[r2SCAN on HSE06 geometries] w-AlN, V_N-V_Al, charge +3, spin 3/2, about Cs symmetry, nucleus: Al with 4 N at 1.87 to 1.88 Å, 1.88 Å from the atom with the most spin, mean of 2 alike (remark: a state with opposed spins is lower; the ground state is unsure): ²⁷Al quadrupolar coupling constant = -2.25 MHz, ∫(ρ↑ − ρ↓) dV over the atom's Voronoi cell = -0.001 electrons
[r2SCAN on HSE06 geometries] α-Al2O3, La_Al, charge +1, spin 1/2, about C1 symmetry, nucleus: Al with 6 O at 1.84 to 1.98 Å, 1.88 Å from the atom with the most spin: ²⁷Al quadrupolar coupling constant = 1.47 MHz, ∫(ρ↑ − ρ↓) dV over the atom's Voronoi cell = -0.004 electrons
[HSE] rutile TiO2, V_O-Al_Ti, charge +2, spin 1/2, about C1 symmetry, nucleus: Al with 5 O at 1.77 to 1.92 Å, part of the defect, 1.92 Å from the atom with the most spin: ²⁷Al quadrupolar coupling constant = 7.38 MHz, electric field gradient asymmetry parameter = 0.86, ∫(ρ↑ − ρ↓) dV over the atom's Voronoi cell = -0.009 electrons, atomic s spin population ρs (PAW sphere) = -0.002 electrons, p-orbital spin population in the atom's PAW sphere = -0.005 electrons, d-orbital spin population in the atom's PAW sphere = -0.002 electrons
[r2SCAN on HSE06 geometries] diamond cubic Si (#227), V_Si-Al_Si, charge -1, spin 1, about D3d symmetry, nucleus: Al with 6 Si at 2.74 to 2.76 Å, part of the defect, 2.74 Å from the atom with the most spin (remark: the ground state is unsure): ²⁷Al quadrupolar coupling constant = 1.92 MHz, ∫(ρ↑ − ρ↓) dV over the atom's Voronoi cell = 0.007 electrons
[PBEsol on HSE06 geometries] InGaZnO4 (#10), V_Zn-Al_Zn, Ga and Zn ordered in rows, charge 0, spin 1/2, about C1 symmetry, nucleus: Al with 5 O at 1.81 to 1.98 Å, part of the defect, 4.08 Å from the atom with the most spin (remark: this charge is never the stable one): ²⁷Al quadrupolar coupling constant = 3.12 MHz, ∫(ρ↑ − ρ↓) dV over the atom's Voronoi cell = 0.000 electrons
[r2SCAN on HSE06 geometries] 4H-SiC, V_C-Al_Si, 4H polytype, charge -2, spin 1/2, on the hexagonal site of Si and the quasi-cubic site of C, about Cs symmetry, nucleus: Al with 3 C at 2.05 to 2.11 Å and 1 Si at 2.64 Å, part of the defect, 2.74 Å from the atom with the most spin: ²⁷Al quadrupolar coupling constant = 8.37 MHz, ∫(ρ↑ − ρ↓) dV over the atom's Voronoi cell = 0.093 electrons
[PBEsol on HSE06 geometries] β-Ga2O3 (C2/m), Al on Ga's site next to a vacancy of Ga, charge -1, spin 1, on the Ga site with 4 O at a mean 1.84 Å and the Ga site with 4 O at a mean 1.84 Å, about C2h symmetry, nucleus: Al with 6 O at 1.91 to 1.98 Å, part of the defect, 3.73 Å from the atom with the most spin: ²⁷Al quadrupolar coupling constant = 5.62 MHz, ∫(ρ↑ − ρ↓) dV over the atom's Voronoi cell = -0.001 electrons